Within RPBE on rescaled r²SCAN geometries, a F interstitial defect in tungsten monocarbide (WC) in P-6m2 (most stable site, F next to 3 W and 6 C, F taken from F2 gas) (remark: not checked against measurements) is found to have a solution energy (without zero-point energy) of 3.05 eV and a solution energy (with zero-point energy from r2SCAN) of 3.14 eV.

A Be dopant on a Ta site in ditantalum carbide (Ta2C) in P-3m1 (rich limits set by the pure elements or spontaneous vacancies, ignoring other compounds) was studied in RPBE on r²SCAN geometries (remark: not checked against measurements), where its solution energy (Ta-rich, Be from bulk Be) equals 3.22 eV and its solution energy (C-rich, Be from bulk Be) equals 2.22 eV.

Within RPBE on rescaled r²SCAN geometries, a B interstitial defect in hafnium monocarbide (HfC) in Fm-3m (most stable site, B next to 3 C and 1 Hf, B taken from α-rhombohedral B) (remark: not checked against measurements) is found to have a solution energy (without zero-point energy) of 2.80 eV.

Within r²SCAN+rVV10 on r²SCAN geometries, an extra In atom in hydrogenated amorphous silicon carbonitride (SiCN:H) with 21% H (charge +2, Fermi level at mid-gap, mean over cells' lowest sites) (remark: not checked against measurements; the glass is a bond-switching model; the guest binds to a flaw of the glass in some cells; the glass settled further in some cells; charge or spin leaves the guest in some cells) is found to have a solution energy (against bulk In) of 2.96 eV and a solution energy (against a free In atom) of 0.32 eV.

Within PBEsol on r²SCAN geometries, a Ca dopant on a Mo site in molybdenum monocarbide (MoC) in P-6m2 (remark: not checked against measurements) is found to have a solution energy (against bulk Ca and bulk Mo) of 5.29 eV.

an extra Ge atom in amorphous Cu50Zr50 (relaxed from the largest voids, mean over sites) was studied in DFT (r2SCAN) (remark: not checked against measurements; a learned potential made the glass), where its solution energy (against bulk Ge) equals -1.04 eV.

Within PBEsol on rescaled r²SCAN geometries, the V_Rh–I complex in rhodium monosilicide (RhSi) in Pnma (I next to 5 Rh and 5 Si, one Si atom moved from its own site to a site of Rh, including the vacancy's formation, I taken from HI with release of H2, removed Rh referred to the pure element) (remark: not checked against measurements) is found to have a solution energy (without zero-point energy) of 5.82 eV and a solution energy (with zero-point energy from r2SCAN) of 5.85 eV.

Within DD-PBE0 on r²SCAN geometries, interstitial Ir in amorphous BN with sp²-hybridized bonding (charge +2, Fermi level at mid-gap, mean over cells' lowest sites) (remark: not checked against measurements; the glass is a bond-switching model; the glass settled further in some cells; an electronic state is unsure; this method may prefer other sites) is found to have a solution energy (against a free Ir atom) of -2.72 eV.

Hf on Al's site in NbAl3 in I4/mmm (the lowest of the inequivalent sites) was studied in DFT (r2SCAN) (remark: not checked against measurements), where its solution energy (against bulk Hf and bulk Al) equals 0.91 eV.

Within r²SCAN+rVV10 on r²SCAN geometries, an extra Pt atom in amorphous Al2O3 (charge 0, mean over cells' lowest sites) (remark: not checked against measurements; a learned potential made the glass) is found to have a solution energy (against bulk Pt) of 2.47 eV and a solution energy (against a free Pt atom) of -3.64 eV.

Within RPBE on r²SCAN geometries, an In dopant on a Ta site in tantalum mononitride (TaN) in P-62m (the lowest of the inequivalent sites, rich limits set by the pure elements or spontaneous vacancies, ignoring other compounds) (remark: not checked against measurements; may not be converged with the cell's size) is found to have a solution energy (Ta-rich, In from bulk In) of 3.96 eV and a solution energy (N-rich, In from bulk In) of 1.99 eV.

Within DFT (r2SCAN), a Nb dopant on a Ta site in Ta2AlC in P63/mmc (remark: not checked against measurements) is found to have a solution energy (against bulk Nb and bulk Ta) of -0.03 eV.

Within PBEsol on r²SCAN geometries, interstitial In in amorphous La2Si2O7 (charge 0, mean over cells' lowest sites) (remark: not checked against measurements; a learned potential made the glass) is found to have a solution energy (against bulk In) of 2.07 eV and a solution energy (against a free In atom) of -0.65 eV.

Within r²SCAN+rVV10 on rescaled r²SCAN geometries, He trapped at a vacancy of Co in CoAl in Pm-3m (He next to 8 Al and 6 Co, including the vacancy's formation, He taken from He gas, removed Co referred to the pure element) (remark: not checked against measurements; run without spin, though r2SCAN would give the crystal moments) is found to have a solution energy (without zero-point energy) of 3.15 eV and a solution energy (with zero-point energy from r2SCAN) of 3.25 eV.

interstitial Sb in amorphous Ti35Al15N50 (relaxed from the largest voids, mean over sites) was studied in DFT (r2SCAN) (remark: not checked against measurements; a learned potential made the glass), where its solution energy (against bulk Sb) equals 1.71 eV.

A Ca dopant on a Ni site in nickel disilicide (NiSi2) in Fm-3m (rich limits set by the pure elements or spontaneous vacancies, ignoring other compounds) was studied in PBEsol on r²SCAN geometries (remark: not checked against measurements), where its solution energy (Ni-rich, Ca from bulk Ca) equals 5.42 eV and its solution energy (Si-rich, Ca from bulk Ca) equals 4.07 eV.